Zn on Al's site near the interface of amorphous Al2O3 on amorphous In3GaZn2O8, 0.3 Å into the amorphous In3GaZn2O8 from interface 1, at a site bonded to 5 O | HISS (remark: one site in one model; a metastable level in HSE06; the same calculation in HSE06 missed its lab check) | transition level above valence band of amorphous In3GaZn2O8 (0/-1): 1.56 eV